Computed values

Within B2GP-PLYP-D3(BJ)//ωB97X-D3(BJ), the gas-phase dissociative ionization e⁻ + HfCl2(NMe2)2 → HfCl(NMe2)2 + Cl⁺ + 2 e⁻ (remark: not checked against measurements) is found to have a thermochemical threshold E$_{th}$(0 K) of 18.42 eV. Within CCSD(T)//ωB97X-D3(BJ), the electron-induced dipolar dissociation of gaseous CrO$_2$I$_2$ into O⁻ and CrOI$_2$⁺ (remark: not checked against measurements; some of this molecule's thresholds have a large triples correction; a ground state's spin is unsure) is found to have a thermochemical threshold E$_{th}$(0 K) of 12.92 eV. Within B2GP-PLYP-D3(BJ)//ωB97X-D3(BJ), the gas-phase dissociative electron attachment e⁻ + Si2H5(NiPr2) → SiH3SiHN(CH(CH3)2)2⁻ + H (parent molecule: (diisopropylamino)disilane) (remark: not checked against measurements) is found to have a thermochemical threshold E$_{th}$(0 K) of 2.19 eV. Within ωB97M-V//ωB97X-D3(BJ), the dissociative (e,2e) reaction of gas-phase SiHFI2 leading to neutral SiFI2 and the H⁺ ion (remark: not checked against measurements) is found to have a thermochemical threshold E$_{th}$(0 K) of 17.19 eV. dissociative electron attachment to gas-phase CH$_2$(SiCl$_3$)$_2$ yielding SiCl$_3$CH$_2$SiCl$_2$⁻ + Cl (parent molecule: bis(trichlorosilyl)methane) was studied in PBE0-D3(BJ)//ωB97X-D3(BJ) (remark: not checked against measurements), where its thermochemical threshold E$_{th}$(0 K) equals 2.06 eV. Within PBE0-D3(BJ)//ωB97X-D3(BJ), the gas-phase dissociative electron attachment e⁻ + SiF3(NHMe) → SiF2(NHMe) + F⁻ (remark: not checked against measurements) is found to have a thermochemical threshold E$_{th}$(0 K) of 3.52 eV. Within PBE0-D3(BJ)//ωB97X-D3(BJ), electron ionization of gaseous SnCl with loss of a neutral chlorine atom to leave Sn⁺ + 2e⁻ (remark: not checked against measurements) is found to have a thermochemical threshold E$_{th}$(0 K) of 11.04 eV. the gas-phase ion-pair formation e⁻ + MgH2 → MgH⁺ + H⁻ + e⁻ was studied in B2GP-PLYP-D3(BJ)//ωB97X-D3(BJ) (remark: not checked against measurements), where its thermochemical threshold E$_{th}$(0 K) equals 9.33 eV. dissociative electron attachment to gas-phase SeOCl yielding O⁻ and SeCl was studied in ωB97M-V//ωB97X-D3(BJ) (remark: not checked against measurements), where its thermochemical threshold E$_{th}$(0 K) equals 2.37 eV. Within ωB97M-V//ωB97X-D3(BJ), the ion-pair process e⁻ + CH$_2$CN → [CN]⁻ + [CH$_2$]⁺ + e⁻ (gas phase) (parent molecule: cyanomethyl radical) (remark: not checked against measurements) is found to have a thermochemical threshold E$_{th}$(0 K) of 12.27 eV. dissociative electron attachment to gas-phase TaCl$_5$(py) yielding Cl⁻ and TaCl$_4$(py) (py: pyridine) was studied in r²SCAN-D4//ωB97X-D3(BJ) (remark: not checked against measurements), where its thermochemical threshold E$_{th}$(0 K) equals 0.34 eV. Within PBE0-D3(BJ)//ωB97X-D3(BJ), dissociative electron ionisation of an isolated CrOF$_4$ molecule into CrOF$_3$⁺, atomic fluorine and 2 outgoing electrons (remark: not checked against measurements) is found to have a thermochemical threshold E$_{th}$(0 K) of 12.90 eV.